First-principles data

r2SCAN gives an In atom (bonded to 6 O at 2.13 to 2.32 Å) in amorphous In-Ga oxide (In:Ga = 2:1) (defect-free, quenched sample 6) (remark: such values missed their lab check, which had only other elements; a learned potential made the glass) a ¹¹⁵In C_Q of -169 MHz and an EFG asymmetry parameter η of 0.53.
r2SCAN predicts that Ir on Zn's site in wurtzite ZnO in P63mc (net spin 0 μB at charge +3 and 1 μB at charge +2) (remark: one charge would lose its carrier to a band) has a mass-weighted atomic displacement between the relaxed +3 and +2 charge states of 3.52 amu^½ Å and a maximum displacement of any atom between the q = +3 and q = +2 geometries of 0.21 Å.
RPBE//rev-vdW-DF2 predicts that the reaction Co(tmeda)Cl2* → CoCl2* + tmeda* on Co/Si-terminated CoSi(100) precovered with 5.1 CH3 per nm² (1.56 nm² cell, tmeda: tetramethylethylenediamine) (remark: no saddle was found on the path; the reactant is unbound in this method, so this means little; the top lies below the separated reactants or products) has a maximum energy along the proposed reaction path, relative to the adsorbed reactant of -0.12 eV.
PBEsol on r2SCAN geometries gives an extra Be atom in amorphous Ru50Zr50 (relaxed from the largest voids, mean over sites) (remark: not checked against measurements; a learned potential made the glass; some hops end in hardly any well) a solution energy at the easiest hop's saddle against bulk Be of 0.53 eV.
RPBE//rev-vdW-DF2 gives the reaction Rh(cod)(Cp)* → Rh(cyclo[CCHCHCHCH])(cod)* + H* on Rh(211) precovered with 1.1 (Cp) per nm² (1.78 nm² cell, cod: 1,5-cyclooctadiene) (remark: an adsorbate's ring lies on the surface, and has nearly left its metal; the reactant is unbound in this method, so this means little) an activation energy from the adsorbed reactant of 0.47 eV.
HSE06 ΔSCF on r2SCAN geometries predicts that Ti_Si–C_Si in β-trisilicon tetranitride (charge 0, atom: N with 1 C at 1.47 Å, 1 Si at 1.75 Å and 1 Ti at 1.92 Å, 1.5 Å from the defect) (remark: such values missed their lab check) has a ΔEB(N 1s) relative to the same site in the perfect lattice of -0.04 eV and a N 1s XPS chemical shift vs. the mean of all nitrogen sites in the defect-free crystal of -0.34 eV.
transition-state theory on RPBE//r2SCAN+rVV10 predicts that the reaction O-H* + O-Mn(C5H5)* → (O)2Mn* + CpH (later ligand exchange; following O-H* + MnCp2 → O-Mn(C5H5)* + CpH; the grafted Mn is bonded to one O and one OH of the surface) on a-SiO2 surface, OH coverage 4.1 nm⁻² (lateral cell area of 1.45 nm²) (remark: r2SCAN+rVV10 missed its lab check on barriers; one patch of a glass that a learned potential made) has a log10 k (k in s⁻¹) at 100 °C of 5.3, a log10 k (k in s⁻¹) at 200 °C of 6.8, a log10 k (k in s⁻¹) at 300 °C of 7.8 and a log10 k (k in s⁻¹) at 400 °C of 8.6.
r2SCAN+rVV10 predicts that P solute at the Ru(0001)∥BLG coincidence-lattice interface (1 solute atom/0.82 nm², supercell matching 13:16 surface cells, rotation θ = 13.9°, ε(graphene) = -1%, -1%) (remark: the same calculation in r2SCAN missed its lab check; an idealized interface, with no sites tried inside the graphene) has a Rice-Wang strengthening energy per solute atom (negative if embrittling) with the solute on the graphene fracture surface of 4.94 eV and a change in the work of separation per unit area with the solute on the graphene fracture surface of 0.97 J m⁻².